Computed values

surface-fluorinated monoclinic HfO₂(001) bearing 7.6 bridging fluorine atoms per square nanometer, surface Hf atom (bonded to 5 O and 2 F, and to O of the adsorbate; 1.4 Å below the adsorbate-free surface's top heavy atom) beside reacted hexafluoroacetylacetone (enol) (split into C5HF6O2 (on Hf) and H (on O)), coverage = 0.95/nm2 / r²SCAN ΔSCF on r²SCAN+rVV10 geometries (remark: its lab check passed, but had no case like this; one of several forms of this termination; the surface is metastable, as it has a lower form; its calibration, in a metal, may not carry over; other products may be lower; less sure for a transition metal in a compound) / Hf 4f7/2 core ionization energy (relative to the vacuum level of the surface with no adsorbate, calibrated using one experimental peak): 23.35 eV